DFT results

r²SCAN predicts that Sc6AsN2S3 (space group C2/m) has a permittivity at 633 nm (ε1) of 3.3 and a permittivity at 633 nm (ε2) of 5.4.
r²SCAN predicts that VMnB₄ (space group P6/mmm) has a plasma frequency of 4.32 eV, a rms Fermi velocity of 4.27 ×10⁵ m/s, a resistivity times mean free path of 12.0 ×10⁻¹⁶ Ω m², a lowest plasma frequency of 4.29 eV, a highest plasma frequency of 4.33 eV and a resistivity times mean free path along best axis of 11.9 ×10⁻¹⁶ Ω m².
r²SCAN gives CaCoTa₂N₄ (space group Cmcm) a mean Bader basin volume (Ca) of 11.0 Å³, a mean Bader basin volume (Co) of 9.1 Å³, a mean Bader basin volume (Ta) of 10.4 Å³ and a mean Bader basin volume (N) of 12.0 Å³.
r²SCAN+SOC predicts that Fe2Ga (space group P-62m) has a spin magnetisation of 1.62 T.